Task: estimate the r²SCAN result for AcZrAsO2 (Cmcm).
Answer: Ac 6d PDOS per atom integrated over occupied states 1.2, centroid of the occupied Ac 6d PDOS (EF = 0) -3.66 eV, Ac 5f PDOS per atom integrated over occupied states 0.4, centroid of the occupied Ac 5f PDOS (EF = 0) -3.12 eV, Zr 4d PDOS per atom integrated over occupied states 2.4 and centroid of the occupied Zr 4d PDOS (EF = 0) -3.28 eV

Q: What does r2SCAN+rVV10 give for FrRbCu2Te2 (Cm)?
A: The Te 5p PDOS per atom integrated over occupied states is 5.0 and the mean energy of the filled tellurium 5p states measured from the valence band edge is -3.14 eV.

Task: estimate the r2SCAN+rVV10 result for RbGeIBr2 (P21/m).
Answer: shortest Ge–Br bond length 2.49 Å, shortest Ge–I bond length 2.72 Å and shortest Rb–Br bond length 3.45 Å

Task: estimate the r2SCAN+U result for Li3NiOF3 (P4/mmm).
Answer: effective mass of holes in the a–b plane 0.57 m_e

Task: estimate the r²SCAN result for YPd2Al2 (I4/mmm).
Answer: volume per atom 19 Å^3/atom

Task: estimate the r²SCAN result for barium zinc oxide (Pnma).
Answer: stiffness matrix element C44 33.1 GPa, stiffness matrix element C55 32.3 GPa and stiffness matrix element C66 31.8 GPa

Task: estimate the r2SCAN shifted to the HSE06 gap result for trilithium antimonide (Fm-3m).
Answer: α_dir(589 nm) 0.00 per μm and ideal solar cell efficiency for a 0.5 μm thick absorber with direct absorption only 1.1 %

Task: estimate the r2SCAN+rVV10 result for V(SH)S (P21/m).
Answer: electron effective mass me* along the a direction 1.8 m_e, electron mass parallel to the b-axis 7.2 m_e and electron effective mass perpendicular to the ab plane 38 m_e

Task: estimate the r²SCAN result for Ca3Au3In (Pnma).
Answer: shortest Au–In bond length 2.82 Å, smallest gold–gold separation d_min 2.85 Å and shortest Ca–Au bond length 3.01 Å

Task: estimate the r²SCAN result for Sr2PtCuGa4 (Amm2).
Answer: resistivity–mean free path product along the worst axis 20.7 ×10⁻¹⁶ Ω m²

Task: estimate the r²SCAN result for Hf3Mn4Ge4 (Immm).
Answer: volume per atom 16 Å^3/atom

Q: What does r²SCAN give for GaMo4Te4S4 (F-43m)?
A: The Mo NQCC (absolute value) is 1.71 MHz, the max. NQR freq. (Mo) is 0.483 MHz, the main component Vzz of the EFG tensor at Te is 15.7 ×10²¹ V/m², the ηQ(Te) is 0.06, the main component Vzz of the EFG tensor at S is -5.37 ×10²¹ V/m² and the ηQ(S) is 0.18.

Q: What does r2SCAN+U give for MgFe4(PO4)4 (P-1)?
A: The stiffness matrix element C44 is 23.7 GPa, the stiffness matrix element C55 is 31.5 GPa, the stiffness matrix element C66 is 17.7 GPa, the stiffness matrix element C14 is 11.2 GPa, the stiffness matrix element C15 is -9.2 GPa and the stiffness matrix element C16 is 1.8 GPa.

Q: What does r2SCAN+rVV10 give for C6H4Cl2 (P21/c)?
A: The B/G ratio is 2.11, the longitudinal speed of sound is 3.29 km s⁻¹, the speed of sound (transverse waves) is 1.77 km s⁻¹, the average elastic wave velocity vm is 1.98 km s⁻¹, the θD is 256 K and the minimal lattice thermal conductivity (k_min) is 0.72 W/(m·K).

Task: estimate the r2SCAN+rVV10 result for Na2TlInI6 (R3).
Answer: E_above_hull 53 meV/atom, E_coh 2.53 eV atom⁻¹, volumetric mass density 4.80 g/cm^3 and energy of formation including the spin-orbit interaction -0.911 eV atom⁻¹

Task: estimate the r2SCAN+rVV10 result for KHg2PdBr8 (P-1).
Answer: magnitude of ms(Pd) with SOC 0.48 μB

Task: estimate the r²SCAN result for half-Heusler HfPdSn (F-43m).
Answer: Sn 5p PDOS per atom integrated over occupied states 3.1 and mean energy of the filled tin 5p states measured from the valence band edge -2.73 eV

Q: What does r2SCAN+U+rVV10 give for Fe2GeI8 (C2/m)?
A: The electron effective mass mn* (density of states) is 7.0 m_e, the CB effective density of states at 300 K is 4.6e+20 per cm³, the splitting between the lowest CB and the next like-spin CB is 0.00 eV, the mh* is 4.7 m_e, the DOS effective mass m*_DOS (holes) is 5.2 m_e and the Nv at 300 K is 3e+20 per cm³.

Task: estimate the r²SCAN result for Sc3CuAl3Sn2 (P-62m).
Answer: real part ε1 of the complex permittivity for 633 nm light -0.14 and absorptive part ε2 of the complex permittivity for 633 nm light 25

Task: estimate the r²SCAN result for Na3PaF7 (Cm).
Answer: electron effective mass mn* (density of states) 35 m_e, CB effective density of states at 300 K 5.1e+21 per cm³, splitting between the lowest CB and the next like-spin CB 0.00 eV, energy of the opposite-spin conduction band minimum above the CBM 0.13 eV, DOS effective mass m*_DOS (holes) 24 m_e and Nv at 300 K 3e+21 per cm³

Task: estimate the r2SCAN + SOC result for KPbInBr6 (P-31c).
Answer: r²SCAN bandgap including SOC 3.07 eV

Q: What does r²SCAN give for TiFeGa2 (P4/mmm)?
A: The main component Vzz of the EFG tensor at Ga is -7.08 ×10²¹ V/m², the ηQ(Ga) is 0.81, the Ga NQCC (absolute value) is 29.3 MHz and the max. NQR freq. (Ga) is 16.2 MHz.

Q: What does r²SCAN give for LaYPtCu (Amm2)?
A: The stiffness matrix element C44 is 17.6 GPa, the stiffness matrix element C55 is 29.7 GPa and the stiffness matrix element C66 is 24.6 GPa.

Task: estimate the r²SCAN result for Sr4GeN4 (P21/c).
Answer: B/G ratio 2.11, longitudinal speed of sound 4.90 km s⁻¹, speed of sound (transverse waves) 2.64 km s⁻¹, average elastic wave velocity vm 2.95 km s⁻¹, θD 333 K and minimal lattice thermal conductivity (k_min) 0.82 W/(m·K)